LAK on r2SCAN geometries predicts that a Ga atom (bonded to 4 O at 1.83 to 1.87 Å) (the 2nd highest in coupling of 3 such) in amorphous Ga-Zn-O with Ga:Zn = 1:2 (defect-free quenched configuration #5) (remark: such values missed their lab check; a learned potential made the glass) has a quadrupole coupling C_Q of ⁷¹Ga of 11.7 MHz.

RPBE//rev-vdW-DF2 predicts that the reaction Ni(dmap)2* → Ni(CH3N(CH3)CH2C(CH3)O)(dmap)* + H* on Ni/Si-terminated NiSi(111) precovered with 3.9 CH3 per nm² (1.54 nm² cell, dmap: 1-dimethylamino-2-propoxide) (remark: a bond is so stretched that an adsorbate may be little more than its pieces; the barrier may be far too high, as the path may not begin at the reactant's lowest pose; the layer rearranges into a higher form than its reference, and a lower one may exist) has an activation barrier from the adsorbed reactant of 3.16 eV.

PBEsol + Landauer transport gives tin at the Σ3 (111) coherent twin boundary with a [1-10] tilt axis in fcc rhodium (substitutional at Rh site, 5.33 solute atoms/nm²) (remark: the same calculation in r2SCAN missed its lab check on pure metals' clean boundaries; the solute hardly binds there; the solute's site lies off the boundary plane; may not be converged) a specific resistance added to the clean boundary's of 0.306 fΩ m², a specific resistance of 0.384 fΩ m², a mean electron reflection probability of 45.9 % and a Landauer conductance per area of 1.195 ×10¹⁵ S/m².

harmonic transition-state theory on RPBE//rev-vdW-DF2 gives the reaction H2O* + O* → 2 OH* on Al/Cu-terminated η2-CuAl(001) (axes b < c < a) a log10 of the forward rate constant in s⁻¹ (200 °C, per site at unit coverages) of 11.0, a log10 of the forward rate constant in s⁻¹ (300 °C, per site at unit coverages) of 11.2, a log10 of the forward rate constant in s⁻¹ (400 °C, per site at unit coverages) of 11.4 and a log10 of the backward rate constant in s⁻¹ (300 °C, per site at unit coverages) of 4.6.